Computed values

formula & space group & system & method & remark & result \\
\hline
added W atom in a-Ti$_{37}$Al$_{27}$C$_{36}$ & - & atom relaxed after insertion at the largest voids, unweighted mean over sites & DFT (r2SCAN) & a learned potential made the glass & μ(W) at the equilibrium site 0.0 μ_B; first-neighbour distance of the W atom at its local energy minimum 2.10 Å \\
Mo & Im$\bar{3}$m, No. 229 & foreign W atom on the (110) crystal face, (5 4 $\bar{1}$) vicinal without reconstruction, W adatoms on 11.5 Å wide terraces separated by steps running along [1$\bar{1}$1], W–W spacing 8.1 Å parallel to the steps & r2SCAN+rVV10 on rescaled PBEsol geometries & - & μ(W) 0.0 μ_B \\
Zr & P6$_3$/mmc, No. 194 & W diffusion by exchange with a vacancy, on the Zr sublattice, in a pair with one Zr vacancy & DFT (r2SCAN) & - & μ(W) at the transition state 0.0 μ_B; transition-state relaxation volume -21.4 Å^3; minimum W-Zr distance at the transition state 2.63 Å \\
Cu & Fm$\bar{3}$m, No. 225 & foreign W atom on the (100) crystal face, surface: vicinal (9 $\bar{1}$ 1), unreconstructed, step direction: [011], terrace width: 11.4 Å, line density: 1 W per 7.6 Å of step, site: step edge, substituting Cu & RPBE on rescaled PBEsol geometries & relaxed with another moment than this method's & μ(W) 1.8 μ_B \\
Ta2AlC & P63/mmc & W migration by the vacancy mechanism, on Al's site, paired with a vacancy of Al & DFT (r2SCAN) & - & μ(W) at the transition state 0.0 μ_B; transition-state relaxation volume 1.6 Å^3; minimum W-Al distance at the transition state 2.58 Å; minimum W-Ta distance at the transition state 2.64 Å \\